DFT results

compound & system & method & remark & result \\
\hline
gaseous toluene & C atom (bonded to H and 2 C; the highest in binding energy of 3 such; one of 2 alike), isolated molecule & HSE06 ΔSCF on r2SCAN+rVV10 geometries & - & core-level C 1s binding energy (from the vacuum level, calibrated to one measured line) 290.20 eV; core-level C 1s binding-energy shift (relative to C bonded to 4 H in gaseous CH4) -0.64 eV \\
Ru(0001), with a quarter layer of O in hcp hollows (2×2) & C atom (bonded to 3 H and C) of intact adsorbed BuNH2, coverage 0.99 per nm² & RPBE ΔSCF on r2SCAN+rVV10 geometries & its lab check passed, but had no case like this; the hole is probably overscreened in this small cell & core-level C 1s binding energy (from the Fermi level, calibrated to one measured line) 284.75 eV \\
a-SiO$_{2}$ with OH coverage of 4.1 nm⁻² & C atom (in C4H10OSi; bonded to 2 H, C and Si) of the adsorbed product of the step O-H* + O-Si(nPr)(OMe)2* → (O)2Si(nPr)(OMe)* + MeOH (earlier: Si(nPr)(OMe)3 binds at O-H and loses OMe as MeOH), coverage 0.69 per nm² & HSE06 ΔSCF on r2SCAN+rVV10 geometries & its lab check passed, but had no case like this; one small patch, and a learned potential made the glass; the surface is metastable, as it has a lower form; the product may have lower forms & core-level C 1s binding energy (from the vacuum level of the adsorbate-free surface, calibrated to one measured line) 290.28 eV \\
pristine (001) facet of m-HfO$_{2}$ & C atom (bonded to 2 C and O) of intact adsorbed acetylacetone (enol), coverage 0.95 per nm² & r2SCAN ΔSCF on r2SCAN+rVV10 geometries & its lab check passed, but had no case like this; the surface is metastable, as it has a lower form; at best metastable, as a reacted form is lower; a bond of the surface opens & core-level C 1s binding energy (from the vacuum level of the adsorbate-free surface, calibrated to one measured line) 291.83 eV \\
clean c-TaN(100) with a distorted structure & C atom (bonded to 3 H and C) of intact adsorbed EtOH, coverage 0.65 per nm² & PBEsol ΔSCF on r2SCAN+rVV10 geometries & its lab check passed, but had no case like this; the thin slab distorts; the surface is metastable, as it has a lower form; the slab is probably too thin, so it may be 0.4 eV off; the hole is probably overscreened in this small cell & core-level C 1s binding energy (from the Fermi level, calibrated to one measured line) 286.25 eV \\
bare a-InGaZnO$_{4}$ & C atom (in C6H15O3Si; bonded to 2 H, O and C; one of 3 alike) of reacted Si(OEt)4 (split into C6H15O3Si (on O and Zn) and C2H5O (on Zn)), coverage 0.86 per nm² & PBEsol ΔSCF on r2SCAN+rVV10 geometries & its lab check passed, but had no case like this; one small patch, and a learned potential made the glass; other products may be lower & core-level C 1s binding energy (from the vacuum level of the adsorbate-free surface, calibrated to one measured line) 292.42 eV \\
bare TiN(100) surface & C atom (bonded to 3 H and N; one of 3 alike) of intact adsorbed NMe3, coverage 0.86 per nm² & r2SCAN ΔSCF on r2SCAN+rVV10 geometries & its lab check passed, but had no case like this; the hole is probably overscreened in this small cell & core-level C 1s binding energy (from the Fermi level, calibrated to one measured line) 287.10 eV \\
p(2×2) asymmetric-dimer reconstruction of clean Si(100) & C atom (in C2H6ClSi; bonded to 3 H and Si; one of 2 alike) of reacted SiMe2Cl2 (split into C2H6ClSi (on Si) and Cl (on Si)), coverage 0.85 per nm² & PBEsol ΔSCF on r2SCAN+rVV10 geometries & its lab check passed, but had no case like this; other products may be lower & core-level C 1s binding energy (from the vacuum level of the adsorbate-free surface, calibrated to one measured line) 289.24 eV \\